Calculated properties

r2SCAN meta-GGA gives a (10-10)-oriented surface of Zn6La2Ge3 (P-62m) (13.2 Å thick film) a mean nearest-neighbour distance of 2.639 angstrom, a film thickness (nucleus to nucleus) of 11.74 angstrom and a smallest interatomic separation of 2.468 angstrom. vdW-DF-cx+U gives Cu3La4S4O4 (Fmm2) an electronic density of states near the Fermi level (within about 0.4 eV) of 0.387 states/eV per atom.